r2SCAN+rVV10 gives Ga2TeSe (R3m) a net magnetic moment of 0.00 μB per atom.
r2SCAN meta-GGA gives CsSr$_2$LaNi$_8$P$_8$ (P4/nmm) a formation energy of -0.84 eV per atom.
r2SCAN+rVV10 predicts that Bi$_2$As (Imma) has a spin polarisation of the current, negative for the minority spin of 0.00 %, a root-mean-square Fermi velocity of 9.02 10⁵ m/s, a lowest plasma frequency of any direction of 2.20 eV, a resistivity times mean free path of 46.4 10⁻¹⁶ Ω m², a resistivity times mean free path, along the best axis of 26.5 10⁻¹⁶ Ω m² and a resistivity times mean free path, along the worst axis of 77.2 10⁻¹⁶ Ω m².
r2SCAN meta-GGA predicts that the (111) surface of CaO2 (C2/c) has a surface energy of 0.75 J/m².
r2SCAN meta-GGA predicts that K$_2$HgZn$_2$SiTe$_6$ (C2/c) has a density of 4.83 g/cm³, an energy above competing phases of 17 meV/atom and a cohesive energy of 2.56 eV/atom.
DFT (PBEsol) predicts that Pd$_3$S(101) surface (Cmcm) has a surface energy of 1.18 J/m².
Boltzmann equation in the hybrid HSE06 gives PdPt4S5 (P42/mmc) (temperature: 300) a mean lattice thermal conductivity at 300 K by the Boltzmann equation in HSE06 of 55.54 W/(m K), a lattice thermal conductivity in its worst direction at 300 K by the Boltzmann equation in HSE06 of 33.14 W/(m K), a ratio of the best direction's lattice thermal conductivity to the worst's at 300 K by the Boltzmann equation in HSE06 of 2.01, a mean width of the phonons, as a share of their frequency, at 300 K by the Boltzmann equation in HSE06 of 0.20 % and a share of the lattice thermal conductivity that is tunnelling between modes at 300 K by the Boltzmann equation in HSE06 of 1.00 %.
HSEsol gives LaAl$_3$Si$_3$ (R$\bar{3}$) a volume of 22.4 Å³ per atom.